Simulation summary

At the DFT (r2SCAN) level, an ordinary Ge-Ge bond with one extra H, near the interface of GeO₂ with Ge(001) (1.1 Å deep in Ge, measured from interface 1) (remark: one site in one model; shallow levels aren't counted; the passivant doesn't stay bonded at the defect; the defect moves or rebonds away from this site; includes a wider rearrangement of the stack) shows an equilibrium trap charge state with EF at Ev of Ge of 1 e and a thermodynamically stable charge state for EF at the Ge CBM of -1 e. At the ωB97X-D3(BJ) level, the gas-phase reaction MoCl5 + Si(OCH3)(OSiH3)3 → Mo(CH3O)Cl4 + SiCl(OSiH3)3 (second reactant: a molecular model of a methoxy group; surface modeled: silica) shows a reaction entropy ΔSr (298 K, 1 bar) of 4.2 J/(mol K).